## Bi(0001) (R3̄m)/BaF₂(111) (Fm3̄m)
r2SCAN+rVV10 with HSE06 band edges results
remark: this method failed a lab check: a barrier's change between two metals on one substrate
electron barrier: 3.35 eV
hole barrier: 5.48 eV

## Al(111) contact to single-layer ZrSe₂
r2SCAN+rVV10 with HSE06 band edges results
remark: this method failed a lab check: a barrier's change between two contacts, against spectra
electron barrier: 0.240 eV
hole barrier: 0.803 eV